DFT results

DFT-PBEsol gives the (321) facet of AgCd<sub>4</sub>O<sub>4</sub> (silver cadmium oxide) (space group I4/m) (remark: perhaps lowered by a distortion) a surface energy γ of 0.5 J/m2.

DFT-r2SCAN predicts that Lu<sub>5</sub>Pb<sub>3</sub>Ge (lutetium lead germanide) (space group C2/m) has a ΔE<sub>f</sub> of -0.7 eV/atom.

DFT-r2SCAN gives vanadium dioxide (space group I4/m) a maximum on-site magnetic moment of 0.79 μB, a saturation magnetisation μ_0M_s of 0.32 T and an energy change from FM to the most stable non-FM ordering of 11 meV per magnetic atom.

r2SCAN, Reuss's bound at 300 K gives Li<sub>6</sub>BeO<sub>4</sub> (lithium beryllium oxide) (space group P6<sub>3</sub>mc) a r2SCAN Reuss-averaged bulk modulus at 300 K of 88.0 GPa.

BSE on r2SCAN predicts that trifluorosulfonium tetrafluoroborate (space group P2<sub>1</sub>/m) has a sulfur K-edge XANES linear dichroic signal of 2.15 Mb and a BSE core-exciton binding energy of the first S K-edge peak of 7.6 eV.

DFT-r2SCAN gives Co<sub>3</sub>Ni intermetallic (space group Pm-3m) a density of 9.15 g/cm^3, a formation energy with respect to competing phases of 12 meV/atom, an E<sub>coh</sub> of 4.69 eV/atom and a density of states at the Fermi level of 0.72 per eV per atom.

HSE06 with independent particles gives PbTi3O7 (space group P21/m) a constringence from HSE06 hybrid-functional bands of 22.1, an ion-clamped IPA dielectric constant computed on HSE06 bands of 4.65 and an α<sub>HSE06</sub>(193 nm) of 90.77 per μm.

DFT-HSE06 predicts that LiAlSi<sub>2</sub>P<sub>4</sub> (space group I-4) has a theoretical direct band gap of 1.95 eV, a density of 2.33 g/cm^3 and a formation energy with respect to competing phases of -4 meV/atom.

r2SCAN+DMFT at 600 K with no U on the anions and a fixed double counting predicts that NiFe<sub>2</sub>AlTe<sub>2</sub> (nickel iron aluminum telluride) (space group P6<sub>3</sub>/mmc) (double counting: fixed, bands: r2scan, kelvin: 600, wavelength: 5000) has a paramagnetic gap from the DMFT optics calculation of 0.0 eV, a R(5000 nm) from DMFT of 77 %, an α<sub>DMFT</sub>(λ = 5000 nm) of 20.7 per μm, a DMFT optical conductivity integrated up to 0.5 eV, normalized to the band-structure value of 65 %, a flat-surface solar absorptivity calculated by DMFT of 56 % and a T<sub>vis</sub> of a 10 nm metal film from DMFT of 41 %.

r2SCAN+rVV10 predicts that BaCaPCl (space group R3m) has a ΔE<sub>f</sub> of -1.9 eV/atom.

r2SCAN+rVV10 predicts that In<sub>6</sub>Se<sub>7</sub> (indium selenide) (space group P2<sub>1</sub>/m) has a net magnetization of 0.0 μB/atom.

DFT-HSE06 gives strontium zinc oxide (space group I-4m2) a HSE06 Fermi surface complexity factor for electrons of 1, a HSE06 electron effective mass along the lightest direction of 0.35 m_0, a HSE06 conduction-band effective mass in the heavy-mass direction of 0.36 m_0, a HSE06 minimum direct CB1–CB2 splitting near the CBM of 0.67 eV, an assured n-type complexity factor calculated with the HSE06 hybrid functional of 1 and an assured HSE06 electron DOS effective mass of 0.35 m_0.

Boltzmann equation in the hybrid HSE06+D3 predicts that MoP<sub>2</sub>S<sub>2</sub> (space group P3m1) (temperature: 300) has a mean phonon thermal conductivity at 300 K from Boltzmann transport with the HSE06 hybrid functional of 46.11 W/m-K, a lowest principal lattice thermal conductivity (LTC) at 300 K from an HSE06 phonon BTE calculation of 1.27 W/m-K, a max/min LTC anisotropy at 300 K (DFT-HSE06 + BTE) of 54.02, an avg. phonon linewidth/frequency (300 K, BTE, HSE06) of 0.28 % and a coherence (tunnelling) conductivity normalised to total κ<sub>L</sub> at 300 K (HSE06 + BTE) of 0.13 %.

Boltzmann equation in r2SCAN, with Nb's mass set to 50.9 gives Ce<sub>2</sub>Ta<sub>3</sub>Nb<sub>3</sub>S<sub>12</sub> (cerium tantalum niobium sulfide) (space group R32) (temperature: 300, mass of: Nb, mass: 50.9) a mean phonon Γ/ω at 300 K (r2SCAN BTE, atomic mass of one species altered) of 0.40 %, an off-diagonal share of the phonon thermal conductivity at 300 K from r2SCAN Boltzmann transport with one atomic species assigned a different mass of 1.09 %, a four-phonon contribution to the total scattering rate of heat-carrying phonons at 300 K with one element's mass modified (BTE, r2SCAN) of 3.8 % and a Λ<sub>50</sub> at 300 K (phonon BTE, r2SCAN, mass of one element changed) of 66.0 nm.

r2SCAN+U gives VSiO(PO<sub>4</sub>)<sub>2</sub> (space group P4/ncc) a density of 3.04 g/cm^3 and a formation energy with respect to competing phases of 6 meV/atom.

DFT-r2SCAN predicts that Be<sub>3</sub>GeS<sub>5</sub> (space group C222<sub>1</sub>) has a net magnetization of 0.0 μB/atom.